Simulation summary

| Crystal | Space group | Functional | Permittivity at 633 nm (ε1) | Permittivity at 633 nm (ε2) |
|---|---|---|---|---|
| Sr2Ag3AuGa4 | P-4m2, #115 | DFT-r2SCAN | -15 | 12 |
| Sc5IrCu4 | P4/mmm, #123 | DFT-r2SCAN | -3.0 | 8.2 |
| Ru4PdAl5 | P4/mmm, #123 | DFT-r2SCAN | -1.7 | 7.2 |
| IrPdSn2 | Pmc21 | DFT-r2SCAN | -3.3 | 19 |